Computed values

## AgTeO4 (space group P2/m)
r2SCAN+rVV10 shifted to the HSE06 gap results
direct-transition absorption coefficient α(589 nm): 28 per μm

## C16H8Cl2Cu2N4O2 (space group P-1)
r2SCAN+rVV10 shifted to the HSE06 gap results
direct-transition absorption coefficient α(589 nm): 7.3 per μm
limiting efficiency of a 0.5-micrometre-thick solar cell based on the direct absorption spectrum: 21.6 %

## Ba2IrH5 (space group I4mm)
r2SCAN shifted to the HSE06 gap results
direct-transition absorption coefficient α(589 nm): 14 per μm

## La3PO3 (space group C2/m)
r2SCAN shifted to the HSE06 gap results
direct-transition absorption coefficient α(589 nm): 3.9 per μm